DFT results

Crystal, Symmetry, Case, measured, Theory, Remark, Result
hexagonal TaZrS4, P-6m2, keeping the TaMoS4 lattice, -, DFT-LDA, -, N(E) within ~0.2 eV of EF 0.442 states/eV per atom
rhombohedral AuSbTe2, R3m, -1% (0001) biaxial strain, -, DFT-LDA, -, cell volume per atom 26.1 Å³ per atom
tetragonal BaPbZr2O6, P4/mmm, uniaxially strained by -1.6% along [001], -, DFT (PBEsol), doubtful, hole effective mass (harmonic mean over directions) 1.513 m0
Lu2AuAlSe5, P3m1, at 1 GPa, -, rev-vdW-DF2, -, cell parameter a 3.942 angstrom; c-axis length 15.54 angstrom; density 7.694 g/cm3; ⟨dNN⟩ 2.679 angstrom; shortest Se–neighbor distance in the first coordination shell 2.602 angstrom; longest Se bond length in the first coordination shell 2.969 angstrom
trigonal Mn2SbBr, P3m1, -, -, rVV10, -, magnetic moment 0.00 μB/atom
orthorhombic AuCu3Sn4, Pmma, +2% (001) biaxial strain, -, r2SCAN meta-GGA, -, cell parameter a 5.339 angstrom; lattice parameter b 4.259 angstrom; c-axis length 14.26 angstrom; density 8.835 g/cm3; ⟨dNN⟩ 2.686 angstrom; shortest Au–neighbor distance in the first coordination shell 2.670 angstrom
orthorhombic PbSrZr2O6, Cmmm, -, -, WC, -, electron effective mass m* 0.60 m0
hexagonal Au2AgSn, P-6m2, -, -, SevenNet-l3i5 (machine-learned potential), -, min. optical phonon freq. at Γ (imag. as negative) 61.04 cm^-1
orthorhombic Fe2PtNi, Pmmm, "(001) biaxial strain, ε∥ = +3%, ε⊥ = 0", -, DFT (PBEsol), -, ⟨dNN⟩ 2.508 angstrom; shortest Pt–neighbor distance in the first coordination shell 2.575 angstrom; longest Pt bond length in the first coordination shell 2.694 angstrom
tetragonal LiSbO2, P4mm, "uniaxially strained by +1.6% along [110], zero transverse strain", -, rev-vdW-DF2, -, min. optical phonon freq. at Γ (imag. as negative) 236.9 cm^-1
trigonal YLuAl2O6, P-3m1, -, -, DFT-LDA, doubtful: it includes the strain energy of another functional's geometry, E_form -3.59 eV/atom
orthorhombic SiO2 (silica), Ima2, +1.6% (001) biaxial strain, -, DFT (PBE), doubtful, hole effective mass (harmonic mean over directions) 4.938 m0
antifluorite magnesium silicide, -, -, bulk modulus 57 GPa, AM05, -, bulk modulus B0 56 GPa
monoclinic Co3Pd, C2/m, keeping the Co3Cu lattice, -, DFT (PBE), -, ⟨dNN⟩ 2.443 angstrom; average Pd-site bond length (12 nearest neighbors) 2.531 angstrom
cubic GeNiSi, F-43m, +1% (001) biaxial strain, -, PET-MAD-S 1.6 (machine-learned potential), -, strain energy 1.709 meV atom⁻¹; average in-plane stress (tensile positive) 1.948 GPa
HfZr4CN4, R-3m, -, -, DFT-LDA, -, N(E) within ~0.2 eV of EF 0.300 states/eV per atom